DFT results

Calculations on B3Al4NAs6 (space group Cm) with AM05 yield a theoretical occupied-unoccupied gap of 0.000 eV.
With r2SCAN, we obtain for Pb substituting for Sn in SnGe (space group P3m1) (1 in 18) a theoretical occupied-unoccupied gap of 0.000 eV.
Calculations on neutral antisite In on the Ga sublattice (InGa) (site 1 of 2) in ordered In0.6Ga0.4P0.6Sb0.4 (space group Cm) (30 atoms per supercell) with rSCAN yield a theoretical occupied-unoccupied gap of 0.135 eV.
With PBEsol, we obtain for Sn2TiS5Se (space group P3m1) a theoretical occupied-unoccupied gap of 0.000 eV.
With PBE0+D3(BJ), we obtain for a neutral Ag-site vacancy (VAg) in AgReO4 (silver(I) perrhenate) (space group I4_1/a) (48 atoms per supercell) (remark: doubtful: the result may have an error that comes from the set-up or the analysis) a theoretical occupied-unoccupied gap of 0.000 eV.
With LAK, we obtain for As substituting for Te in K4SnTe4 (space group P-43m) (25% As) a theoretical occupied-unoccupied gap of 0.000 eV.
Calculations on Cd on the In site (CdIn) in ordered In0.25Ga0.75Se0.75S0.25 (space group P3m1) (biaxially strained by +2% in the ordered crystal's own (0001) plane, 1 out of 4) with PBE+D3 yield a theoretical occupied-unoccupied gap of 0.000 eV.
Calculations on Si on the As site (SiAs) in Al3NAs2 (space group I-4m2) (1 in every 10 substituted) with r2SCAN0 yield a theoretical occupied-unoccupied gap of 0.000 eV.
With vdW-DF-cx, we obtain for neutral Cu at an interstitial site (Cu_i) in SnGe4Si (space group P3m1) (54 atoms per supercell) a theoretical occupied-unoccupied gap of 0.000 eV.
Calculations on a neutral P vacancy (4-fold site) in CuP2 (space group P21/c) (24-atom cell) with PBEsol+D4 yield a theoretical occupied-unoccupied gap of 0.000 eV.
With LDA, we obtain for Fe on the Mo site (FeMo) in 3R-molybdenum(IV) telluride (Fe doping level: 25%) a theoretical occupied-unoccupied gap of 0.000 eV.
Calculations on Al2NP (space group R3m) with PBE yield a theoretical occupied-unoccupied gap of 0.000 eV and a theoretical largest energy gap near the Fermi level of 0.267 eV.
Calculations on Fe on the Hf site (FeHf) in SnHfS4 (space group P-3m1) (1 in every 4 substituted) with LDA yield a theoretical occupied-unoccupied gap of 0.000 eV.
With LDA, we obtain for Se on the N site (SeN) in cubic spinel trigermanium tetranitride (1 in every 16 substituted) a theoretical occupied-unoccupied gap of 0.000 eV.
Calculations on Fe substituting for Ti in BaSrTi2O6 (space group Pm) (1 in 8) with HSE06 yield a theoretical occupied-unoccupied gap of 2.402 eV, a total spin magnetic moment of the cell of 2 μB and a maximum site-projected spin moment of 1.763 μB.
With PBEsol, we obtain for TaGaCd2P4 (space group Pmm2) a theoretical occupied-unoccupied gap of 0.080 eV.
Calculations on Si on the As site (SiAs) (next to 2 Ga and 2 In) in In3GaAs3Bi (space group Amm2) (1 in every 12 substituted) with PBEsol yield a theoretical occupied-unoccupied gap of 0.000 eV.
With PBEsol, we obtain for beta-tritin tetranitride a theoretical occupied-unoccupied gap of 0.000 eV.
Calculations on ordered HgS0.8Te0.2 (space group I-4m2) with rSCAN yield a theoretical occupied-unoccupied gap of 0.000 eV.
Calculations on neutral antisite S on the W sublattice (SW) in a sheet of WSSe (36 atoms per supercell) with PBEsol yield a theoretical occupied-unoccupied gap of 0.433 eV.
Calculations on Cd on the In site (CdIn) (site 1 of 5) in AlIn5Sb6 (space group Cm) (Cd doping level: 6.67%) with PW91 yield a theoretical occupied-unoccupied gap of 0.000 eV.
With LAK, we obtain for GeBiSb3Te7 (space group P3m1) a theoretical occupied-unoccupied gap of 0.134 eV.
With PBEsol, we obtain for Sb on a lattice site (SbSi) (site 2 of 2) in elemental silicon-XII (1 in every 32 substituted) a theoretical occupied-unoccupied gap of 0.000 eV.
Calculations on Mn on the Zn site (MnZn) in ordered Cd0.5Zn0.5O (space group Cm) (doped with 25% manganese, biaxially strained by +3% in the ordered crystal's own (10-10) plane) with r2SCAN yield a theoretical occupied-unoccupied gap of 0.000 eV.